First-principles data

r2SCAN gives Cu2Pt3Mg2 (space group Cmmm, no. 65) a Pt 5d projected DOS at the Fermi level (states/eV per Pt atom) of 0.28 and a Cu 3d projected DOS at the Fermi level (states/eV per Cu atom) of 0.14. r2SCAN gives Y4SiPSe2 (space group P2/m, no. 10) a shortest Y–P bond length of 2.82 Å, a shortest Y–Si bond length of 2.82 Å and a shortest Y–Se bond length of 2.96 Å. r2SCAN gives Sn5Co3La2 (space group Ibam, no. 72) a number of electrons in occupied 5s states per Sn atom of 1.4, an E_F-referenced center of mass of the occupied Sn 5s partial DOS of -7.58 eV, a number of electrons in occupied 5p states per Sn atom of 2.8 and an E_F-referenced center of mass of the occupied Sn 5p partial DOS of -2.94 eV. r2SCAN gives Al4AgSr2Ge3 (space group P-4m2, no. 115) an ε″ (interband, 3 eV) of 19 and an ε″ (interband, 5 eV) of 6.0.